Simulation summary

CaAuSn in Imm2 / r2SCAN / volume-normalised absorption cross-section of a small spherical particle in water over 400–700 nm 14 μm²/μm³ / volume-normalised absorption cross-section of a small spherical particle in water over 700–1350 nm 4.8 μm²/μm³
AuNi₂Y₂ in #127 / r2SCAN / volume-normalised absorption cross-section of a small spherical particle in water over 400–700 nm 19 μm²/μm³ / volume-normalised absorption cross-section of a small spherical particle in water over 700–1350 nm 5.4 μm²/μm³
AuIrBa₂N in #123 / r2SCAN+rVV10 / volume-normalised absorption cross-section of a small spherical particle in water over 400–700 nm 22 μm²/μm³ / volume-normalised absorption cross-section of a small spherical particle in water over 700–1350 nm 11 μm²/μm³
BeCu₁₂La in #226 / r2SCAN / volume-normalised absorption cross-section of a small spherical particle in water over 400–700 nm 19 μm²/μm³ / volume-normalised absorption cross-section of a small spherical particle in water over 700–1350 nm 3.0 μm²/μm³